Computed values

crystal & symmetry & method & maximum longitudinal piezoelectric stress coefficient [C m⁻²] & maximum longitudinal piezoelectric strain coefficient [pC/N] & largest shear component of the piezoelectric strain tensor [pC/N] & magnitude of the hydrostatic piezoelectric coefficient d$_h$ [pC/N] & maximum g$_{33}$ over all directions [mV m/N] & maximum piezoelectric coupling k² for the thickness mode [%] \\
\hline
MgAg$_2$GeS$_4$ & I$\bar{4}$ & r2SCAN & 0.36 & 8.9 & 19.1 & 0.0 & 115 & 2.0 \\